First-principles data

Ga2O3 in the amorphous phase, O atom (bonded to 3 Ga; 3.16 Å from the defect) at interstitial H (charge -1; as H on metal; nearest metals Ga at 1.6 Å, Ga at 1.8 Å, Ga at 2.8 Å, Ga at 2.8 Å and Ga at 3.0 Å) by DFT (r2SCAN) (remark: not checked against measurements; a learned potential made the glass; usually not the lowest form at this charge; includes a lasting rearrangement of the glass; without the cell's charged background, about 0.2 eV higher per unit of positive charge; with the core hole its sign may differ) => initial-state contribution to the O 1s binding energy shift from the average over O atoms in the defect-free film -0.46 eV, defect-induced initial-state shift in the O 1s binding energy of the same atom 0.16 eV
zircon-type HfSiO4, vacancy–titanium defect pair (VO–TiHf), charge 0, atom: Ti with 7 O at 2.02 to 2.24 Å, part of the defect by PBEsol ΔSCF on r2SCAN geometries (remark: such values missed their lab check, which had only other elements; less sure, as charge may have moved towards the hole) => Ti 2p BE shift referenced to the titanium-on-hafnium defect with charge 0 -0.92 eV
Sr-doped polar orthorhombic Hf0.5Zr0.5O2 (Pca2₁) with Sr on 6.25% of cation sites and charge-compensating vacancies on 3.12% of O sites, lattice-matched to the polar phase's (111) plane under +2% biaxial strain, own minimum-energy orientation, cation disorder from a single Hf15Zr15Sr2O62 SQS by HSE06 on r2SCAN+rVV10 geometries (remark: not checked against measurements; the best-oriented polar phase is strongly distorted) => calculated band gap Eg (counting any defect levels) 5.33 eV
α-cristobalite SiO2(101) slab bearing 4.9 single silanols (≡Si-OH) per square nanometer of surface, band of the symmetric C-H stretch of CH2 bonded to two C (one mode per cell) at the reacting site before the step O-Ru(EtCp)* + N2H4 → O-Ru(NHNH2)* + EtCpH (earlier: Ru(EtCp)(dmpd) binds at O-H and loses dmpd as Hdmpd; dmpd = 2,4-dimethylpentadienyl), A_cell = 1.6 nm² by r2SCAN+rVV10 => mean length of the bonds involved in the stretch 1.099 Å, Cartesian spring constant between the bonded atoms along the internuclear axis 28.2 eV/Å²
Pca2_1 Hf0.5Zr0.5O2 (001) slab in vacuum (6 cation layers), polar axis c, Hf and Zr in alternating planes, 1×2 cell, with 2 OH⁻ on the positive face and 2 H⁺ on the negative face, doped with 1 Mg for Hf and 1 O vacancy per 53 Å² cell, dopants in the outermost cation layer at the negative face by r2SCAN+rVV10 (remark: this method missed its lab check; includes a lasting rearrangement of the host; the doped film is only metastable with the dopants in the middle; includes a rearrangement of a face with the dopants in the middle) => E_seg, energy with the dopant at the segregated site minus that with it at the film center -1.228 eV per Mg
NiSi2 [Fm-3m], Ag migration by the interstitial mechanism by DFT (r2SCAN) => Bader charge on Ag at the saddle point -0.27 e, local magnetic moment on Ag in the transition state 0 Bohr magnetons, saddle-point relaxation volume 22.7 Å3, shortest Ag–Si separation in the transition-state geometry 2.39 Å, shortest Ag–Ni separation in the transition-state geometry 2.52 Å
the gas-phase dissociative ionization e⁻ + Fe(chd)(CO)3 → Fe(chd)(CO)2⁺ + CO + 2 e⁻, chd: 1,3-cyclohexadiene by r2SCAN-D4//ωB97X-D3(BJ) (remark: not checked against measurements; the double hybrid and the other functionals disagree) => 0 K thermochemical threshold energy 8.77 eV
amorphous In-Ga mixed oxide with a molar In-to-Ga ratio of 3:1, O atom (neighbours Ga at 1.85 Å (which has 5 O), In at 2.11 Å (6 O), In at 2.21 Å (7 O), In at 2.26 Å (5 O)), melt-quench model no. 8, without defects, 1 eV smearing, energy calibration from the experimental ZnO peak position by LAK with a full core hole on r2SCAN geometries (remark: such values missed their lab check; a learned potential made the glass) => O K-edge absorption onset at a cross section of 0.25 Mb 532.41 eV, intensity-weighted mean energy of the O K-edge absorption (528–548 eV) 538.48 eV, location of the 1st of 3 maxima in the O K-edge absorption cross-section 534.1 eV, energy of the 2nd of 3 peaks in the O K-edge XANES 537.7 eV, O K-edge XAS peak energy E_peak (3rd of 3) 541.0 eV
SiC [F-43m], F interstitial at the Si-core 90° Shockley partial dislocation, Burgers vector 1/6⟨112⟩, line along ⟨110⟩, glide plane (111), core structure: glide set, with the double-period reconstruction, one defect per 12.3 Å of line by HSE06 on r2SCAN geometries (remark: the same calculation in r2SCAN missed its lab check in Si) => defect–dislocation interaction energy, attraction counted as positive, Fermi energy 0.64 eV above the valence band edge 4.15 eV, defect–dislocation interaction energy, attraction counted as positive, Fermi energy 2.23 eV above the valence band edge 2.34 eV
substitutional Mo on the Cu site at the coincidence-site interface of Al-terminated θ-CuAl2(001) and O-terminated α-quartz SiO2(0001), areal solute density 1/1.08 nm⁻², commensurate 3:5 surface cells, θ = 15°, ε(SiO2) = 3.5%, -0.4% by DFT-PBEsol (remark: the same calculation in r2SCAN missed its lab check; an idealized interface, with no sites tried inside the SiO2; the partner has distorted; the conductor would break within itself first; the fracture surfaces are metastable; the bare oxygen-rich face may have a lower form) => Rice-Wang strengthening energy per solute atom (positive = strengthening, negative = embrittling), solute remaining on the CuAl2 surface 0.71 eV
rearranged form of amorphous Al2O3 with F, recoil ejection of AlF from the surface, kick along the outward normal to the group AlF as a whole with ligands that it shared with its neighbours, which has 4 Al-O, 1 Al-F and 1 F-Al bonds to the surface and whose Al lies 2.99 Å below the highest atom, 1.11 nm² cell at 0 K, one trajectory after a recoil of 21.05 eV, the departing fragment being the kicked atoms with any ligands that hung on them, less any that have broken away by r2SCAN molecular dynamics (remark: a learned potential made the glass) => kinetic energy associated with the fragment's normal velocity at 5.82 fs 19.22 eV, kinetic energy associated with the fragment's normal velocity at 12.01 fs 16.03 eV, kinetic energy associated with the fragment's normal velocity at 17.57 fs 13.31 eV, kinetic energy associated with the fragment's normal velocity at 24.92 fs 10.16 eV, kinetic energy associated with the fragment's normal velocity at 33.44 fs 7.18 eV, kinetic energy associated with the fragment's normal velocity at 44.22 fs 4.49 eV
amorphous In-Ga oxide (In:Ga = 1:2), Ga atom (bonded to 5 O at 1.86 to 2.16 Å), defect-free, quenched sample 3 by HSE06 on r2SCAN geometries (remark: such values missed their lab check; a learned potential made the glass) => C_Q(⁷¹Ga) 13.2 MHz
pre-reactive complex for gas-phase ligand exchange between IrCl3 and SiH2I2 to form IrCl2I and SiH2ClI, spin multiplicity 3 by ωB97M-V//ωB97X-D3(BJ) (remark: not checked against measurements; strong spin-orbit coupling is left out) => H − H(separated reactants) at 298 K -110.2 kJ mol⁻¹
amorphous HfO2 with 6.7 OH groups/nm², surface O atom (bonded to H and Hf, and to Hf of the adsorbate; 0.1 Å above the adsorbate-free surface's top heavy atom) beside reacted Hf(NEtMe)4 (turned into C12H33HfN4 (with H from the slab, on O)), coverage 0.42 × 10¹⁴ cm⁻² by r2SCAN+rVV10 (remark: one small patch, and a learned potential made the glass; other products may be lower) => bond length d(O-H) 0.96 Å, bond length d(O-Hf) 2.10 Å, substrate–adsorbate bond distance d(O–Hf) 2.29 Å
pristine Ir(111), band of the symmetric C-H stretch of CH2 bonded to C and Zn (one mode per cell) at the reacting site after the step ZnEt2 → ZnEt* + Et*, A_cell = 1.0 nm² by r2SCAN+rVV10 (remark: the product may have lower forms) => mean length of the bonds involved in the stretch 1.095 Å
bixbyite In2O3 [Ia-3], Cd on In's site, on the In site with 6 O neighbours at a mean 2.19 Å, net spin 1 μB at charge 0 and 0 μB at charge -1 by DD-r2SCAN => acceptor level (0/−1) above Ev 1.25 eV, acceptor level (0/−1) below Ec 2.27 eV
amorphous Ga-Zn mixed oxide with a molar Ga-to-Zn ratio of 5:1, O atom (bonded to 2 Ga and 1 Zn; 3.65 Å from the defect) at interstitial H (charge -1; as H on metal; nearest metals Zn at 1.7 Å, Ga at 1.7 Å, Ga at 2.6 Å, Ga at 2.6 Å and Ga at 3.3 Å) by DFT (r2SCAN) (remark: not checked against measurements; a learned potential made the glass; usually not the lowest form at this charge; without the cell's charged background, about 0.2 eV higher per unit of positive charge; with the core hole its sign may differ) => initial-state contribution to the O 1s binding energy shift from the average over O atoms in the defect-free film -0.10 eV, defect-induced initial-state shift in the O 1s binding energy of the same atom -0.25 eV
polar orthorhombic (Pca21) HfO2 with Se on 3.12% of the anion sites, stress-free, Hf32O62Se2 cell, single domain, axis 1 the long one and 3 along the polarization as counted from fluorite by r2SCAN+rVV10 (remark: not checked against measurements) => elastic stiffness coefficient c44 (Voigt notation) 65 GPa, elastic stiffness coefficient c55 (Voigt notation) 93 GPa, elastic stiffness coefficient c66 (Voigt notation) 135 GPa
baddeleyite (ZrO2), gallium–fluorine defect pair (GaZr–FO), lowest-energy configuration for each charge state by DFT (r2SCAN) (remark: not checked against measurements) => minimum principal component of the elastic dipole tensor for q = 0 (positive = expansive) -7.4 eV, middle principal value of the elastic dipole tensor Pij at q = 0 (positive = expands the crystal) -2.3 eV, largest principal value of the elastic dipole tensor in charge state 0 (positive for lattice expansion) 2.1 eV
amorphous In-Zn mixed oxide with a molar In-to-Zn ratio of 1:2, H atom (of a hydroxyl; nearest O at 0.976 and 1.99 Å; its O has Zn at 2.07 Å (which has 4 O), Zn at 2.09 Å (4 O), Zn at 2.20 Å (4 O)) at interstitial H (charge -1; as a hydroxyl; nearest metals Zn at 2.5 Å, Zn at 2.6 Å, Zn at 2.6 Å, In at 2.7 Å and In at 2.7 Å) by HSE06 on r2SCAN geometries (remark: such values missed their lab check, which had only other elements; a learned potential made the glass; it may ionize in a larger cell; metals trap two of the electrons, and in HSE06 such forms are almost never as stable as charge +1; includes a lasting rearrangement of the glass) => ²H quadrupole coupling constant C_Q 0.268 MHz, asymmetry parameter η of the electric field gradient tensor 0.01
reaction Cu(Cp)* → Cu(cyclo[CCHCHCHCH])* + H* on Al/Cu-terminated η2-CuAl(001) (axes b < c < a) by r2SCAN+rVV10//rev-vdW-DF2 (remark: this method puts whole depositions too far uphill) => ΔE of reaction with adsorbates at infinite separation 0.21 eV
MgO [Fm-3m], Ti on Mg's site next to a vacancy of Mg, charge -2, spin 1, about C2v symmetry, nucleus: O with 6 Mg at 2.09 to 2.11 Å, 4.65 Å from the atom with the most spin, mean of 4 alike by hybrid DFT (HSE06) => ¹⁷O principal hyperfine coupling constant (smallest in magnitude) -0.29 MHz, ¹⁷O A-tensor eigenvalue of intermediate magnitude -0.30 MHz, ¹⁷O HFC principal value Aii (greatest in magnitude) -0.69 MHz, core spin-polarisation contribution to A_iso(¹⁷O) 0.02 MHz
pristine Mo(110), band of the antisymmetric deformation of CH3 bonded to three Mo (mixed with the umbrella of CH3 bonded to three Mo; the lower in wavenumber of 2 such; one mode per cell) at the reacting site after the step NMe2* → NMe* + CH3* (earlier: NMe2 is adsorbed alone), A_cell = 1.1 nm² by rev-vdW-DF2 (remark: not checked against measurements; the product may have lower forms) => per-cell infrared absorption intensity for light polarized normal to the surface 4.7 km/mol
β-Si3N4(0001) surface with 6.0 NH2/nm² and 6.0 NH/nm², reaction N-SiH(NMe2)2* + NH3 + NH3 → N-SiH(NH2)(NMe2)* + HNMe2 + NH3 (co-reactant's ligand exchange; following N-H* + SiH(NMe2)3 → N-SiH(NMe2)2* + HNMe2; the grafted Si is bonded to one NH of the surface), lateral cell size 1.50 nm² by r2SCAN+rVV10 => ZPE contribution to Ea (from the adsorbed state) 0.02 eV, zero-point energy of the transition state relative to that of the isolated reactants 0.14 eV, zero-point correction to the co-adsorption energy of both molecules before reaction 0.13 eV, ZPE(separated products) − ZPE(separated reactants) 0.10 eV